## HF attack on an In(OH)2(H2O)-AsH2 cluster representing InAs with In–As bond rupture in aqueous medium, with 3 extra explicit water molecules and 1 M etchant, route where the new group first attaches to the metal
LC-ωPBE-D3(BJ)/SMD//B3LYP-D4 results
remark: this method missed its lab check; includes the metal's uptake of water; the metal may hold too few waters
Gibbs energy of the product complex relative to the separated reactants (25 °C): 11.4 kJ/mol

## atomic N adsorbed on hydroxylated MgO(111), with 13.1 bridging OH per nm², coverage of 1.09 × 10¹⁴ cm⁻²
rev-vdW-DF2//r2SCAN+rVV10 results
remark: not checked against measurements; at best metastable, as a reacted form is lower in r2SCAN+rVV10
adsorption energy (negative if bound): -0.14 eV
adsorption energy (against half a free N2 molecule): 5.01 eV

## Si2CN4 (Aea2), tantalum atom occupying a carbon lattice site
r2SCAN results
distance from the Ta atom to its nearest neighbour, N (charge +2): 1.80 Å
displacement of the Ta atom from the lattice site (charge +2): 2.05 Å
distance from the Ta atom to its nearest neighbour, N (charge +1): 1.80 Å
displacement of the Ta atom from the lattice site (charge +1): 1.21 Å
distance from the Ta atom to its nearest neighbour, N (charge 0): 1.83 Å
displacement of the Ta atom from the lattice site (charge 0): 1.24 Å

## bare monoclinic HfO2 (-111) slab, band of the symmetric Mo-F stretch of F bonded to Mo (one mode per cell) at the reacting site after the step MoF6 → MoF5* + F*, cell area 1.3 nm²
r2SCAN+rVV10 results
remark: other bonds also changed, which the equation doesn't show; the product may have lower forms
mean length of the stretching bonds: 1.845 Å
Cartesian force constant between the bond's two atoms (along the bond): 23.3 eV/Å²

## intergranular diffusion of oxygen along the Σ5(210)[001] symmetrical tilt boundary of bcc niobium
r2SCAN results
remark: this method missed its lab check
activation energy including any defect formation (along [001]): 1.09 eV
activation energy including any defect formation (along [1-20]): 1.54 eV
activation energy in the easiest direction minus the bulk's: -0.01 eV
activation energy in the easiest direction minus the bulk's, plus the segregation energy: -0.35 eV

## initially unpassivated 4H-SiC(11-20) with 1.9 nm⁻² adsorbed I, 1.07 nm² surface cell
r2SCAN+rVV10 results
mean Bader charge (added I bonded to 1 Si): -0.59 e
mean I-Si bond length (added I bonded to 1 Si): 2.480 Å

## bare monoclinic ZrO2(-111), C atom (bonded to H, 2 C and Zr; one of 5 alike) of intact adsorbed ZrCp(NMe2)3, coverage 0.75 per nm²
HSE06 ΔSCF on r2SCAN+rVV10 geometries results
remark: its lab check passed, but had no case like this
core-level C 1s binding energy (from the vacuum level of the adsorbate-free surface, calibrated to one measured line): 290.23 eV

## tin cluster (n = 6) on a monolayer WS2 support, most stable configuration found, no reaction with the surface
PBEsol results
remark: the same calculation in r2SCAN+rVV10 missed its lab check; the program warned about an electronic state
binding energy per atom against free atoms (positive if bound): 2.95 eV

## GaP (F-43m) with Si on 6.25% of the P sites (1.5×10²¹ cm⁻³), periodic array of neutral dopants, at the undoped r2SCAN lattice, no spin-orbit coupling
LAK on r2SCAN geometries results
remark: not checked against measurements
energy of the conduction valley at L relative to the band edge (undoped host): 0.234 eV
change on doping in the energy of the conduction valley at L relative to the band edge: 0.014 eV
energy of the conduction valley at Γ relative to the band edge (undoped host): 0.657 eV
change on doping in the energy of the conduction valley at Γ relative to the band edge: 0.100 eV

## hydroxylated bixbyite In2O3(111), with 3.4 bridging OH per nm², reaction (O)2InMe* + H2O → (O)2In(OH)* + CH4 (co-reactant's ligand exchange; following O-H* + InMe3 → O-InMe2* + CH4 and then O-H* + O-InMe2* → (O)2InMe* + CH4; the grafted In is bonded to three O of the surface), 1.78 nm² cell
transition-state theory on HSE06-D3(BJ)//r2SCAN+rVV10 results
remark: r2SCAN+rVV10 missed its lab check on barriers; the barrier may be largely the molecule's release from another site
log10 of the rate of crossing the barrier in s⁻¹ (from the gas at 1 Torr, per free site, 200 °C): -8.5
log10 of the rate of crossing the barrier in s⁻¹ (from the gas at 1 Torr, per free site, 300 °C): -6.6
log10 of the rate of crossing the barrier in s⁻¹ (from the gas at 1 Torr, per free site, 400 °C): -5.2
log10 of the rate constant of crossing the barrier in s⁻¹ (from the adsorbed state, 100 °C): -11.6
log10 of the rate constant of crossing the barrier in s⁻¹ (from the adsorbed state, 200 °C): -6.3
log10 of the rate constant of crossing the barrier in s⁻¹ (from the adsorbed state, 300 °C): -2.8

## a-Al2O3 (7.2 OH/nm²), C atom (bonded to 3 H and N; one of 6 alike) of intact adsorbed ZrCp(NMe2)3, coverage 0.45 × 10¹⁴ cm⁻²
r2SCAN ΔSCF on r2SCAN+rVV10 geometries results
remark: not checked against measurements; one small patch, and a learned potential made the glass; the surface is metastable, as it has a lower form; at best metastable, as a reacted form is lower; a bond of the surface opens
core-level C 1s binding-energy shift (relative to C bonded to 3 H and N in gaseous ZrCp(NMe2)3): 0.02 eV
initial-state part of the C 1s shift (relative to C bonded to 3 H and N in gaseous ZrCp(NMe2)3): 0.65 eV
final-state (screening) part of the C 1s shift (relative to C bonded to 3 H and N in gaseous ZrCp(NMe2)3): -0.63 eV

## a single Ti adatom at an A step (with a square microfacet) of Rh(111)
transition-state theory on RPBE with PBEsol's prefactor results
remark: the same calculation in r2SCAN+rVV10 missed its lab check on barriers
rate per path of hopping along the step's foot (25 °C): 110000 s⁻¹
rate per path of hopping along the step's foot (100 °C): 3.5e+06 s⁻¹
rate per path of hopping along the step's foot (250 °C): 1.9e+08 s⁻¹
rate per path of hopping along the step's foot (400 °C): 1.7e+09 s⁻¹

## the reaction SiF2N(CH3)2* → SiFN(CH3)2* + F* on Si-terminated ZrSi2(021) (axes c < a < b)
RPBE//rev-vdW-DF2 results
remark: not checked against measurements
reaction energy (each species adsorbed separately): 0.10 eV

## pristine (110) facet of Cu, ordered monolayer of the thiol C6H6S (R-SH → RS* + ½ H2, R = phenyl), areal density 3.19 nm⁻², 2-molecule supercell
r2SCAN+rVV10 on rev-vdW-DF2 geometries results
remark: not checked against measurements; without the metal adatoms that real thiolates bind; a thicker slab binds a little more weakly; a ring has leant over, and binds through its carbons
reaction energy per molecule (from the uncoated surface and the gas, negative if favourable): -2.30 eV

## the reaction CH3CNC(CH)CH2* → CH2C(CH)N* + CH3C* on Al/Cu-terminated θ-CuAl2(101)
harmonic transition-state theory on optB88-vdW//rev-vdW-DF2 results
remark: the same calculation in rev-vdW-DF2 missed its lab check on barriers; the surface itself rearranges
log10 of the forward rate constant in s⁻¹ (200 °C): 3.6
log10 of the forward rate constant in s⁻¹ (300 °C): 5.1
log10 of the forward rate constant in s⁻¹ (400 °C): 6.2

## β-Si3N4 (P6_3/m), potassium atom occupying a silicon lattice site, defect charge -3, off-center K resembling an interstitial next to a vacancy, scattering by free carriers excluded, 1e20 defects per cm³, mean over crystal directions
r2SCAN + T-matrix and Boltzmann transport results
remark: this method missed its lab check on dopants that give free carriers; the defect's scattering is probably a little low; this method makes the pure crystal's conductivity far too high; rough, as a distortion around the defect is nearly unstable
lattice thermal conductivity at 200 K: 110 W/(m K)
lattice thermal conductivity at 400 K: 61.9 W/(m K)
lattice thermal conductivity at 600 K: 45.5 W/(m K)